Computed values

The reaction Al* + 3 HCl(g) + 2 NH3(g) → Al vacancy holding 3 H + AlCl3(NH3)2(g) at a top Al atom (originally bonded to 3 O) on bare amorphous Al2O3 (1.11 nm² cell) was studied in rev-vdW-DF2//r2SCAN+rVV10 (remark: not checked against measurements; one patch of a glass that a learned potential made), where its energy of the overall reaction per atom removed equals -4.35 eV.
Within r2SCAN, Pb on Hf's site in monoclinic HfO2 in P21/c (net spin 1 μB at charge -1 and 0 μB at charge -2) (remark: one charge is never the lowest (negative U); such values missed their lab check) is found to have an E$_{rel}$ (q = -1, from the q = -2 geometry) of 0.91 eV, a S (q = -1, from the q = -2 geometry) of 17, an effective vibrational quantum ħΩ at charge -1 along the generalized coordinate Q between charge states -1 and -2 of 45 meV, an E$_{rel}$ (q = -2, from the q = -1 geometry) of 0.96 eV, a S (q = -2, from the q = -1 geometry) of 19 and an effective vibrational quantum ħΩ at charge -2 along the generalized coordinate Q between charge states -1 and -2 of 44 meV.
Within PBEsol + Boltzmann transport with a constant mean free path, YSi2 in P6/mmm (r2SCAN structure) (remark: the same calculation in r2SCAN missed its lab check; the lattice has imaginary phonons at 295 K in one or more functionals; the mean Hall coefficient's sign depends on the scattering that is assumed) is found to have an ordinary low-field Hall coefficient R$_{H}$ for B ∥ a at 295 K (negative for electrons) of -0.313 ×10⁻¹⁰ m³/C, an initial slope dρ_H/dB of the ordinary Hall resistivity at 295 K for B ∥ c (negative if electron-like) of 0.692 ×10⁻¹⁰ m³/C and an ordinary Hall effect (OHE) coefficient averaged over orientations at 295 K (weak field, negative for electrons) of 0.022 ×10⁻¹⁰ m³/C.
cubic Si (silicon) in Fd$\bar{3}$m (uniaxial tension along [111] superimposed on a constant hydrostatic pressure of 8 GPa, other stress components relaxed, stress and strain relative to the hydrostatic state) was studied in r2SCAN, where its shortest Si–Si bond length at peak stress among bonds present in the unstrained crystal equals 2.33 angstrom and its largest separation of initially neighboring silicon atoms at the highest stress reached equals 2.73 angstrom.
Within transition-state theory on HSE06-D3(BJ)//r2SCAN+rVV10, dimethylbis(methylcyclopentadienyl)hafnium adsorbed on a full inhibitor layer of (dimethylamino)trimethylsilane (bound by SiMe3(NMe2) + H* → SiC3H9* + C2H7N; 2.8 per nm²) on a-SiO$_{2}$ slab with 4.1 surface OH per nm² (1.45 nm² supercell, gas pressure 10 Pa) (remark: not checked against measurements; one patch of a glass that a learned potential made; the slab has a lower form; with estimated vibrations) is found to have a log10 of the equilibrium site occupancy (fraction of sites) by the intact molecule at 250 °C, neglecting reactions of -8.4.
A vacancy of Ga in wurtzite GaN in P63mc (charge -1, spin 1, about Cs symmetry, nucleus: Ga with 4 N at 1.92 to 1.95 Å, 1.93 Å from the atom with the most spin, mean of 2 alike) was studied in r2SCAN on HSE06 geometries (remark: the sign means little, as η is near 1), where its ⁶⁹Ga quadrupole coupling constant equals -9.90 MHz.
Within ωB97M-V//ωB97X-D3(BJ), gaseous MoCp (name: (cyclopentadienyl)molybdenum) is found to have an energy of the optimised cation relative to the vertically ionised molecule of -0.44 eV and an E(anion//anion) − E(anion//neutral) of -0.14 eV.
Within r2SCAN + transition-state theory with a kT/h prefactor, a Si dangling bond (backed by three Si, a centre of the Pb family) near the interface of SiO$_{2}$ layer on Si(001) (model no. 2) (1.2 Å into the Si from interface 2, total charge 0, reaction: Si-H + H2O → Si-OH + H2) (remark: one path at one site in one model; a route with other bond changes is lower; not checked against measurements) is found to have a log10 of the forward rate constant (s⁻¹) from the ZPE-corrected barrier at 125 °C of -8.1, a log10 of the forward rate constant (s⁻¹) from the ZPE-corrected barrier at 400 °C of 0.7, a log10(k$_{rev}$/s⁻¹) with zero-point energy correction at 125 °C of -13.8 and a log10(k$_{rev}$/s⁻¹) with zero-point energy correction at 400 °C of -2.7.